Computed values

[r2SCAN+rVV10] HfCp(NMe2)3 adsorbed on α-cristobalite SiO2(101) with 4.9 single silanols per nm², associative (non-dissociative) adsorption at 0.61 nm⁻²: deformation energy of the substrate = 0.41 eV, adsorbate preparation energy = 0.17 eV, interaction energy (E_int) of the distorted fragments, adsorbate and surface = -1.72 eV, nonlocal dispersion contribution to the adsorption energy = -0.51 eV